Cr1 O6 Ta1 Ti1 (P42nm) was studied in r2SCAN+U, where its shear modulus equals 114 GPa and its Young's modulus equals 295 GPa.
Within r2SCAN+U, Mn1 Ni7 O48 Ta16 (C2/m) is found to have a shear modulus of 94 GPa and a Young's modulus of 245 GPa.
Ge3 Ni5 (C2/c) was studied in DFT (r2SCAN), where its shear modulus equals 65 GPa and its Young's modulus equals 173 GPa.
Within DFT (r2SCAN), Ge1 N2 Ti3 (P63/mmc) is found to have a shear modulus of 124 GPa and a Young's modulus of 311 GPa.
O4 Se1 Sr1 (I41/a) was studied in DFT (r2SCAN), where its shear modulus equals 35 GPa and its Young's modulus equals 92 GPa.
Within DFT (r2SCAN), Mn4 Si4 Zr3 (Immm) is found to have a shear modulus of 98 GPa and a Young's modulus of 234 GPa.
Within DFT (r2SCAN), Fe1 Mn6 N2 Sn1 (P4/mmm) is found to have a shear modulus of 74 GPa and a Young's modulus of 186 GPa.
Within r2SCAN+rVV10, Cd4 Se5 Zn1 (R3m) is found to have a shear modulus of 16 GPa and a Young's modulus of 44 GPa.